{"formula": "Sc2Ge2Te5", "sg": "P-3m1, trigonal", "case": "P = 8 GPa", "xc": "PBEsol0", "calculated bandgap [eV]": 1.0}
{"formula": "As2Se5", "sg": "Fdd2, orthorhombic", "case": "using the P2Se5 cell parameters", "xc": "PBEsol", "nearest-neighbor distance averaged over all atoms [Å]": 2.376, "mean bond length between the As site and its 4 nearest neighbours [Å]": 2.544}
{"formula": "LuGa3Te4", "sg": "I422, tetragonal", "xc": "PBE", "cell volume per atom [Å3/atom]": 27}
{"formula": "In4Ga2P3As3", "sg": "Cm, monoclinic", "case": "shear strain of +3.6% between the [001] and [010] directions", "xc": "r2SCAN", "nearest-neighbor distance averaged over all atoms [Å]": 2.477, "shortest Ga–neighbor distance in the first coordination shell [Å]": 2.376, "longest Ga–X distance (X = first-shell neighbor) [Å]": 2.485}